Computed values

We ran HSE06 on the orthorhombic Ba2PdSr(010) surface in No. 71 (9.1 Å thick film) and found that its density of states within about 0.2 eV of the Fermi level is 0.942 states/eV per atom.

When a (100) film of LaIr2Al2 (about 8 Å thick (on the ordered crystal's own axes), with Ga for the outermost Al) is calculated with HSE06, the density of states within about 0.2 eV of the Fermi level is 0.433 states/eV per atom.

We ran r²SCAN+SOC on the tetragonal LuPb2(001) surface in No. 139 (11.0 Å thick film) (remark: doubtful) and found that its density of states within about 0.2 eV of the Fermi level is 0.780 states/eV per atom.

We ran PBEsol on the tetragonal Rh5W4Zn(101) surface in No. 123 (8.2 Å thick film) and found that its density of states within about 0.2 eV of the Fermi level is 0.759 states/eV per atom.

When the orthorhombic Cu2NiO3(010) surface in No. 59 (18.7 Å thick film) is calculated with PBEsol (remark: not the ground state), the density of states within about 0.2 eV of the Fermi level is 0.582 states/eV per atom, the spin polarisation near the Fermi level is -5.19 % and the largest spin moment on one atom is 1.357 μB.

When orthorhombic AlAsInSb in No. 59 is calculated with HISS, the density of states within about 0.2 eV of the Fermi level is 0.319 states/eV per atom.

We ran PBEsol on the rhombohedral GeNiSr2(11-20) surface in No. 160 (4.2 Å thick film) and found that its density of states within about 0.2 eV of the Fermi level is 1.124 states/eV per atom.

When the cubic CuHfMgZn(110) surface in No. 216 (4.5 Å thick film) is calculated with HSE06, the density of states within about 0.2 eV of the Fermi level is 0.436 states/eV per atom.

When the trigonal Hf2N4Zr3(10-11) surface in No. 164 (10.9 Å thick film) is calculated with LDA, the density of states within about 0.2 eV of the Fermi level is 0.456 states/eV per atom.

When the (100) surface of SrMg2PtIn in I4mm (8.7 Å film) is calculated with r2SCAN, the density of states within about 0.2 eV of the Fermi level is 0.573 states/eV per atom.

We ran LDA on the tetragonal PdPt2Ti2(100) surface in No. 127 (3.6 Å thick film) and found that its density of states within about 0.2 eV of the Fermi level is 1.433 states/eV per atom.

We ran BLYP on a (010) film of CrRh2 (about 14 Å thick ({10-10} on the underlying hexagonal axes)) and found that its density of states within about 0.2 eV of the Fermi level is 1.347 states/eV per atom.